Calculated properties

GGA-PBEsol predicts that a neutral Au-on-Ti antisite (Au<sub>Ti</sub>) (next to 4 Au and 8 Ti) in Ti<sub>4</sub>AuAg in P4/mmm, #123 (24-atom cell) has a density of states within about 0.4 eV of the Fermi energy of 0.856 states/eV per atom.
HISS predicts that HfNb<sub>2</sub>C<sub>3</sub> in P-3m1, #164 has a density of states within about 0.4 eV of the Fermi energy of 0.224 states/eV per atom.
r2SCAN+D3(BJ)-ATM predicts that a Mo substitutional on Sc (Mo<sub>Sc</sub>) (12-fold site) in Sc<sub>4</sub>CSe<sub>3</sub> in Cmmm, #65 (1 in 16) has a density of states within about 0.4 eV of the Fermi energy of 0.354 states/eV per atom.
r²SCAN predicts that a neutral Rh-on-Ti antisite in TiWRh3Co3 in P-4m2 (32-atom cell) has a density of states within about 0.4 eV of the Fermi energy of 0.943 states/eV per atom.